r2SCANh predicts that the sodium rhenium oxide NaReO4 (space group P-1) has a formation energy per atom of -1.93 eV atom⁻¹. Experiment gives NaReO4 (I41/a) a formation enthalpy of -249.4 kcal/mol (298 K).
r²SCAN gives the nickel aluminum oxide Ni5Al6O14 (space group P-1) a formation energy per atom of -2.42 eV atom⁻¹.
r²SCAN gives GaAl2Bi2 (space group I-4) a formation energy per atom of 0.13 eV atom⁻¹.
r2SCAN+rVV10 gives Se11S (space group C2) a formation energy per atom of 0.01 eV atom⁻¹.
r2SCAN+rVV10 gives La2O2Te3I2 (space group P-3m1) a formation energy per atom of -1.94 eV atom⁻¹.
r2SCAN+rVV10 predicts that the mercury indium selenide HgIn2Se4 (space group P-42m) has a formation energy per atom of -0.57 eV atom⁻¹.
r²SCAN predicts that LuTi2B4C (space group R-3m) has a formation energy per atom of -0.94 eV atom⁻¹.
r²SCAN predicts that the hafnium oxide Hf2O (space group P4_2/mnm) has a formation energy per atom of -1.79 eV atom⁻¹.
r2SCAN+rVV10 predicts that MoO2F (space group P4/mmm) has a formation energy per atom of -2.27 eV atom⁻¹.
r²SCAN gives Ti4N5 (space group Cmcm) a formation energy per atom of -1.70 eV atom⁻¹.
r²SCAN predicts that Ra2HfSi2O8 (space group P4bm) has a formation energy per atom of -3.32 eV atom⁻¹.
r²SCAN predicts that intermetallic ZrAuAl (space group F-43m) has a formation energy per atom of -0.66 eV atom⁻¹.
HSE06 predicts that Zn4SiO6 (space group I-42d) has a formation energy per atom of -1.90 eV atom⁻¹.
r²SCAN gives the scandium platinum silicide Sc2Pt3Si2 (space group Pbam) a formation energy per atom of -1.27 eV atom⁻¹.
r²SCAN gives the yttrium iridium hydride YIrH6 (space group F-43m) a formation energy per atom of -0.59 eV atom⁻¹.
r²SCAN predicts that the titanium tungsten nitride TiWN2 (space group P4/mmm) has a formation energy per atom of -0.87 eV atom⁻¹.